Calculated properties

r²SCAN run on In4N2PSb [Cm] finished: lattice parameter along the a axis = 13.57 Å, unit-cell parameter b = 3.817 Å, c lattice constant = 6.940 Å, density ρ = 5.982 g/cm³, average distance from each atom to its closest neighbor = 2.301 Å, lattice parameter β (conventional cell) = 98.58 °
r²SCAN run on Au3Mn2 [I4/mmm] (remark: not the ground state; without LO-TO splitting) finished: top zone-centre optical mode = 195 cm^-1